{"compound": "anti-CdI2-type Ti2O", "space_group": "P-3m1", "system": "-3% biaxial strain in the (0001) plane", "method": "GFN1-xTB (tight binding)", "calculated band gap [eV]": 0.00}
{"compound": "rock salt caesium fluoride", "system": "(001)-plane biaxial strain: +3%", "method": "PBEsol", "calculated band gap [eV]": 5.10, "lab value": "unstrained CsF (rock salt, Fm-3m): band gap = 9.8 eV (mostly low-temperature values)"}
{"compound": "calcium dicarbide-III", "space_group": "C2/m", "method": "WC", "calculated band gap [eV]": 2.13}
{"compound": "Mn6O", "space_group": "P-31m", "system": "+1.5% uniaxial strain along [0001]", "method": "PBEsol", "calculated band gap [eV]": 0.00}
{"compound": "Co2PtRuSi4", "space_group": "Pm", "method": "SCAN", "calculated band gap [eV]": 0.00}
{"compound": "CsCl-type AlRh", "system": "using the FeRh cell parameters", "method": "PBE", "calculated band gap [eV]": 0.00}
{"compound": "ordered Mg0.5Cd0.5Se", "space_group": "P3m1", "method": "HSE06@PBE", "calculated band gap [eV]": 2.11}
{"compound": "CsBaBr3", "space_group": "Pnma", "method": "HSE06@PBE", "calculated band gap [eV]": 5.51}
{"compound": "Sb2SSeTe", "space_group": "R3m", "system": "(0001)-plane biaxial strain: -0.75%", "method": "PBE+D3(BJ)", "calculated band gap [eV]": 0.34}
{"compound": "ZrTaTi6Si8", "space_group": "Pmm2", "method": "TPSS", "calculated band gap [eV]": 0.00}
{"compound": "GePdO2", "space_group": "Imma", "method": "PBE", "calculated band gap [eV]": 0.00}
{"compound": "α-pentatantalum trisilicide", "space_group": "I4/mcm", "method": "rev-vdW-DF2", "calculated band gap [eV]": 0.00, "lab value": "band gap = 0 eV (metallic, no gap)"}